Calculated properties

Compound	Case	Method	Mean oxygen-molybdenum bond length to the surface [Å]	Mean fragment charge (Bader) for the largest adsorbed piece of a molecule [e]	Change in the cell's dipole moment from the uninhibited surface (positive if its positive end points outward) [e Å]
Mo(110) (clean surface)	full inhibitor layer of ethanol (bound by EtOH → C2H5O* + ½ H2), surface cell area 1.54 nm², 5.9 molecules nm⁻²	r²SCAN+rVV10	2.21	-0.69	2.04